DFT results

With r2SCAN+rVV10 on rescaled r2SCAN geometries, we obtain for I trapped at a vacancy of N in Ti2N (space group P42/mnm) (I next to 8 Ti and 3 N, host Ti displaced off the lattice sites) (remark: not checked against measurements; the lowest interstitial has a host atom off its site, which may take a high barrier to reach; in the undisturbed crystal it would dissolve less, bind to vacancies more strongly and perhaps move faster; the small cell strains the interstitial, raising its energy) an E_b of interstitial I to the vacancy (no ZPE, E_b > 0 for attraction) of 1.21 eV and an I–vacancy binding energy (relative to interstitial I, positive for attraction, with r2SCAN ZPE correction) of 1.21 eV.
With DFT (r2SCAN), we obtain for the bound I–vacancy pair, with the vacancy on the Si site, in trinickel silicide (space group #221) (I at a site neighboring 12 Ni) (remark: not checked against measurements; the lowest interstitial has a host atom off its site, which may take a high barrier to reach; the whole cell distorts with the interstitial, so it may depend much on the cell's size; the small cell strains the interstitial, raising its energy) an E_b of interstitial I to the vacancy (no ZPE, E_b > 0 for attraction) of 6.95 eV and an E_bind(I_i–vacancy) incl. ZPE (attraction positive) of 6.95 eV.